Simulation summary

We ran r2SCAN+D4 on the C6N4 (001) surface (space group P21/c, monoclinic) and found that its surface energy per unit area is 0.1 J m⁻².
We ran r²SCAN on the (10-10) surface of Hf5AgSn3 (space group P63/mcm) and found that its surface energy per unit area is 1.4 J m⁻².
We ran r²SCAN on the L10 MnAl (201) surface and found that its surface energy per unit area is 1.8 J m⁻².
When the SbSiSe (100) surface (space group C2/m, monoclinic) is calculated with r2SCAN+rVV10, the surface energy per unit area is 0.2 J m⁻².
When the ErCo3Ga2 (20-21) surface (space group P6/mmm, hexagonal) is calculated with r²SCAN, the surface energy per unit area is 1.7 J m⁻².
When the zircon-type LuVO4 (100) surface (space group I41/amd, tetragonal) is calculated with r²SCAN, the surface energy per unit area is 0.7 J m⁻².
When the A15 V3Ge (110) surface is calculated with r²SCAN, the surface energy per unit area is 2.4 J m⁻².
When the TaCoNi2 (001) surface (space group Amm2, orthorhombic) is calculated with r²SCAN, the surface energy per unit area is 2.6 J m⁻².
We ran r²SCAN on the AlGeP (11-20) surface (space group P3m1, trigonal) and found that its surface energy per unit area is 1.1 J m⁻².
We ran r²SCAN on the ordered ZnSe0.5S0.5 (100) surface (space group P-4m2, tetragonal) and found that its surface energy per unit area is 0.5 J m⁻².
When the K2AuBi (310) surface (space group Cmcm, orthorhombic) is calculated with r²SCAN, the surface energy per unit area is 0.3 J m⁻².
When the (11-20) surface of NdVGe3 (space group P63/mmc) is calculated with r²SCAN, the surface energy per unit area is 1.2 J m⁻².
We ran r²SCAN on the (10-12) surface of Ti3NbAl2 (space group P-3m1) and found that its surface energy per unit area is 2.0 J m⁻².
When the wurtzite HgS (10-10) surface is calculated with PBEsol, the surface energy per unit area is 0.2 J m⁻².
We ran r²SCAN on the (001) surface of UZr3Tc4 (space group Pmmm) and found that its surface energy per unit area is 2.2 J m⁻².
We ran r²SCAN on the (110) surface of LiZnP (space group F-43m) and found that its surface energy per unit area is 0.7 J m⁻².
When the NiAs-type ScTe (10-10) surface is calculated with r²SCAN, the surface energy per unit area is 0.6 J m⁻².
We ran r²SCAN on the (110) surface of SrIr2In5 (space group Immm) and found that its surface energy per unit area is 0.8 J m⁻².
We ran r²SCAN on the (11-20) surface of Ni5In (space group P6/mmm) and found that its surface energy per unit area is 1.6 J m⁻².
When the Na3AsS4 (100) surface (space group I-43m, cubic) is calculated with r2SCAN+rVV10, the surface energy per unit area is 0.4 J m⁻².
When the ScCuAl (211) surface (space group Amm2, orthorhombic) is calculated with r²SCAN, the surface energy per unit area is 1.6 J m⁻².
We ran r²SCAN on the HfZn3Ga3 (001) surface (space group P4/mmm, tetragonal) and found that its surface energy per unit area is 0.8 J m⁻².
When the (01-11) surface of AgSn2Te3 (space group P-3m1) is calculated with r²SCAN, the surface energy per unit area is 0.3 J m⁻².
When the HfVW (013) surface (space group Imma, orthorhombic) is calculated with r²SCAN, the surface energy per unit area is 2.7 J m⁻².